DFT results

NpPS4 [I41/acd]
functional: r2SCAN
nearest neighbours (P–S): 2.04 Å
nearest neighbours (Np–S): 2.90 Å

Mg₂MnO₆V [P1, triclinic]
functional: r2SCAN+U
Curie temperature: 41 K
mean field temperature: 55 K
Curie Weiss temperature: 55 K
magnon bandwidth: 13 meV
spin wave stiffness: 30 meV Å²
exchange stiffness: 0.49 pJ/m

CrMo₄ [I4/m, tetragonal]
functional: r2SCAN
shear modulus: 119 GPa
Young's modulus: 303 GPa
Poisson ratio: 0.28
density: 9.64 g/cm³
hydrostatic bulk modulus: 225 GPa
universal anisotropy index: 0.36

MgMnS₄Sc [C2/c, monoclinic]
functional: r2SCAN
energy above hull: 48 meV/atom
cohesive energy: 4.52 eV/atom
density: 2.90 g/cm³